* BaSrMgSbAs (Cmc21): r²SCAN+rVV10 rms displacement at 298 K (Mg, a) 0.105 Å, rms displacement at 298 K (Mg, b) 0.116 Å, rms displacement at 298 K (Mg, c) 0.113 Å, rms displacement at 298 K (Sb, a) 0.095 Å, rms displacement at 298 K (Sb, b) 0.107 Å, rms displacement at 298 K (Sb, c) 0.096 Å
* CuP2O6 (C2/c): DFT (r2SCAN) rms displacement at 298 K (O, a) 0.127 Å, rms displacement at 298 K (O, b) 0.114 Å, rms displacement at 298 K (O, c) 0.106 Å
* TbNiIn (P-62m, no. 189): DFT (r2SCAN) rms displacement at 298 K (Tb, c) 0.086 Å, rms displacement at 298 K (Tb, perpendicular to c) 0.093 Å, rms displacement at 298 K (Ni, c) 0.100 Å, rms displacement at 298 K (Ni, perpendicular to c) 0.098 Å, rms displacement at 298 K (In, c) 0.096 Å, rms displacement at 298 K (In, perpendicular to c) 0.087 Å
* CuMg₂V₂O₈ (P2₁/c, no. 14): DFT (r2SCAN) rms displacement at 298 K (V, a) 0.062 Å, rms displacement at 298 K (V, b) 0.062 Å, rms displacement at 298 K (V, c) 0.069 Å, rms displacement at 298 K (O, a) 0.081 Å, rms displacement at 298 K (O, b) 0.080 Å, rms displacement at 298 K (O, c) 0.084 Å
* Ba₂SrSc₂O₆ (I4/mmm, no. 139): DFT (r2SCAN) rms displacement at 298 K (Ba, c) 0.081 Å, rms displacement at 298 K (Ba, perpendicular to c) 0.085 Å, rms displacement at 298 K (Sr, c) 0.077 Å, rms displacement at 298 K (Sr, perpendicular to c) 0.075 Å, rms displacement at 298 K (Sc, c) 0.071 Å, rms displacement at 298 K (Sc, perpendicular to c) 0.065 Å
* U2(C2O4)F6·2H2O (C2/c): r²SCAN+U rms displacement at 298 K (U, a) 0.074 Å, rms displacement at 298 K (U, b) 0.082 Å, rms displacement at 298 K (U, c) 0.069 Å, rms displacement at 298 K (H, a) 0.201 Å, rms displacement at 298 K (H, b) 0.175 Å, rms displacement at 298 K (H, c) 0.169 Å
* MnTa₂S₆ (C2/m, no. 12): r²SCAN+rVV10 rms displacement at 298 K (Mn, a) 0.108 Å, rms displacement at 298 K (Mn, b) 0.109 Å, rms displacement at 298 K (Mn, c) 0.088 Å, rms displacement at 298 K (Ta, a) 0.099 Å, rms displacement at 298 K (Ta, b) 0.068 Å, rms displacement at 298 K (Ta, c) 0.077 Å
* BaFe2(PO4)2 (P1): r²SCAN+U rms displacement at 298 K (P, a) 0.067 Å, rms displacement at 298 K (P, b) 0.067 Å, rms displacement at 298 K (P, c) 0.078 Å, rms displacement at 298 K (O, a) 0.087 Å, rms displacement at 298 K (O, b) 0.087 Å, rms displacement at 298 K (O, c) 0.099 Å
* Ba₂P₇Cl (P2₁/m, no. 11): r²SCAN+rVV10 rms displacement at 298 K (Cl, a) 0.144 Å, rms displacement at 298 K (Cl, b) 0.230 Å, rms displacement at 298 K (Cl, c) 0.123 Å
* pure-silica chabazite (SiO₂): DFT (r2SCAN) rms displacement at 298 K (Si, c) 0.097 Å, rms displacement at 298 K (Si, perpendicular to c) 0.086 Å, rms displacement at 298 K (O, c) 0.150 Å, rms displacement at 298 K (O, perpendicular to c) 0.137 Å
* GaSCl (Pmn2₁, no. 31): r²SCAN+rVV10 rms displacement at 298 K (Cl, a) 0.160 Å, rms displacement at 298 K (Cl, b) 0.142 Å, rms displacement at 298 K (Cl, c) 0.145 Å
* AlSiAsSe (P3m1, no. 156): r²SCAN+rVV10 rms displacement at 298 K (Al, c) 0.123 Å, rms displacement at 298 K (Al, perpendicular to c) 0.100 Å, rms displacement at 298 K (Si, c) 0.119 Å, rms displacement at 298 K (Si, perpendicular to c) 0.094 Å, rms displacement at 298 K (As, c) 0.122 Å, rms displacement at 298 K (As, perpendicular to c) 0.092 Å
* Ba2UO2(PO4)2 (P-1): DFT (r2SCAN) rms displacement at 298 K (Ba, a) 0.093 Å, rms displacement at 298 K (Ba, b) 0.102 Å, rms displacement at 298 K (Ba, c) 0.116 Å, rms displacement at 298 K (U, a) 0.082 Å, rms displacement at 298 K (U, b) 0.090 Å, rms displacement at 298 K (U, c) 0.089 Å
* Ca2ScTaO6 (P21/c): DFT (r2SCAN) rms displacement at 298 K (Ca, a) 0.082 Å, rms displacement at 298 K (Ca, b) 0.079 Å, rms displacement at 298 K (Ca, c) 0.086 Å, rms displacement at 298 K (Sc, a) 0.063 Å, rms displacement at 298 K (Sc, b) 0.061 Å, rms displacement at 298 K (Sc, c) 0.064 Å
* Fe₅O₈ (C2/m, no. 12): r²SCAN+U rms displacement at 298 K (Fe, a) 0.079 Å, rms displacement at 298 K (Fe, b) 0.072 Å, rms displacement at 298 K (Fe, c) 0.072 Å, rms displacement at 298 K (O, a) 0.083 Å, rms displacement at 298 K (O, b) 0.080 Å, rms displacement at 298 K (O, c) 0.080 Å
* TlYTe₂ (R-3m, no. 166): r²SCAN+rVV10 rms displacement at 298 K (Tl, c) 0.145 Å, rms displacement at 298 K (Tl, perpendicular to c) 0.153 Å, rms displacement at 298 K (Y, c) 0.112 Å, rms displacement at 298 K (Y, perpendicular to c) 0.095 Å, rms displacement at 298 K (Te, c) 0.106 Å, rms displacement at 298 K (Te, perpendicular to c) 0.101 Å
* CsRe(H₃PO₄)(HPO₄)₂ (P-1, no. 2): DFT (r2SCAN) rms displacement at 298 K (Cs, a) 0.174 Å, rms displacement at 298 K (Cs, b) 0.184 Å, rms displacement at 298 K (Cs, c) 0.190 Å, rms displacement at 298 K (Re, a) 0.105 Å, rms displacement at 298 K (Re, b) 0.112 Å, rms displacement at 298 K (Re, c) 0.092 Å
* In₆WO₁₂ (R-3, no. 148): DFT (r2SCAN) rms displacement at 298 K (In, c) 0.069 Å, rms displacement at 298 K (In, perpendicular to c) 0.073 Å, rms displacement at 298 K (W, c) 0.058 Å, rms displacement at 298 K (W, perpendicular to c) 0.059 Å, rms displacement at 298 K (O, c) 0.078 Å, rms displacement at 298 K (O, perpendicular to c) 0.086 Å
* Gd₂MoO₃(SeO₃)₃ (P-1, no. 2): DFT (r2SCAN) rms displacement at 298 K (Gd, a) 0.071 Å, rms displacement at 298 K (Gd, b) 0.074 Å, rms displacement at 298 K (Gd, c) 0.073 Å, rms displacement at 298 K (Mo, a) 0.068 Å, rms displacement at 298 K (Mo, b) 0.072 Å, rms displacement at 298 K (Mo, c) 0.072 Å
* Ca2TaWO6 (P21/c): r²SCAN+U rms displacement at 298 K (Ca, a) 0.082 Å, rms displacement at 298 K (Ca, b) 0.079 Å, rms displacement at 298 K (Ca, c) 0.087 Å, rms displacement at 298 K (Ta, a) 0.054 Å, rms displacement at 298 K (Ta, b) 0.053 Å, rms displacement at 298 K (Ta, c) 0.055 Å
* Na₅Hf₂F₁₃ (C2/m, no. 12): DFT (r2SCAN) rms displacement at 298 K (Na, a) 0.124 Å, rms displacement at 298 K (Na, b) 0.119 Å, rms displacement at 298 K (Na, c) 0.132 Å, rms displacement at 298 K (Hf, a) 0.084 Å, rms displacement at 298 K (Hf, b) 0.092 Å, rms displacement at 298 K (Hf, c) 0.078 Å
* 6H-Ba₃ErRu₂O₉: DFT (r2SCAN) rms displacement at 298 K (Ba, c) 0.097 Å, rms displacement at 298 K (Ba, perpendicular to c) 0.086 Å, rms displacement at 298 K (Er, c) 0.057 Å, rms displacement at 298 K (Er, perpendicular to c) 0.060 Å, rms displacement at 298 K (Ru, c) 0.055 Å, rms displacement at 298 K (Ru, perpendicular to c) 0.057 Å
* ZnGeAs₂ (P-4m2, no. 115): DFT (r2SCAN) rms displacement at 298 K (Zn, c) 0.103 Å, rms displacement at 298 K (Zn, perpendicular to c) 0.103 Å, rms displacement at 298 K (Ge, c) 0.089 Å, rms displacement at 298 K (Ge, perpendicular to c) 0.086 Å, rms displacement at 298 K (As, c) 0.086 Å, rms displacement at 298 K (As, perpendicular to c) 0.088 Å
* CuMgO2 (Cmme): DFT (r2SCAN) rms displacement at 298 K (O, a) 0.073 Å, rms displacement at 298 K (O, b) 0.066 Å, rms displacement at 298 K (O, c) 0.074 Å